Calculated properties

According to r²SCAN, an In atom (neighbours O at 2.04, 2.04, 2.12 and 2.13 Å; nearest metal Zn at 3.08 Å; 2.44 Å from the defect) at an O vacancy (charge +1; the missing O was bonded to 2 In, 1 Ga and 1 Zn; nearest metals Zn at 2.2 Å, In at 2.2 Å, In at 2.4 Å, Ga at 2.8 Å and Zn at 3.2 Å) in amorphous InGaZnO4 (remark: not checked against measurements; a learned potential made the glass; it may ionize in a larger cell; this method's Ga and In couplings were 30 to 70% too small in two measured radicals; the isotropic part lacks core polarization; this form is never the stable one in HSE06) has an a_iso(¹¹⁵In) of 363 MHz, a ¹¹⁵In A-tensor principal value (smallest by absolute value) of 352 MHz, a principal hyperfine parameter A_ii of ¹¹⁵In (second largest in magnitude) of 355 MHz and a largest-magnitude eigenvalue of the In-115 hyperfine matrix of 384 MHz.